In4S4TeSe (space group Imm2) / AK13 / mean electron mass 0.62 electron masses
SnLiCsCl₆ (space group P312, no. 149) / DFT (PBEsol) / mean electron mass 1.07 electron masses
GeSi11 (space group P-4m2) / GFN1-xTB (tight binding) (remark: doubtful) / mean electron mass 0.37 electron masses
NaLi2YP2 (space group P-3m1) / DFT (PBEsol) / mean electron mass 0.41 electron masses
SbAs₃N₄O₄ (space group P1, no. 1) / r2SCAN meta-GGA / mean electron mass 0.52 electron masses
MgHfIrGa (space group F-43m) / WC / mean electron mass 1.40 electron masses
Ge₂TiCl₈ (space group C2/m, no. 12) / GLLB-SC (remark: doubtful) / mean electron mass 1.32 electron masses
SrSnSSe (space group Pmm2) / r2SCAN meta-GGA / mean electron mass 0.31 electron masses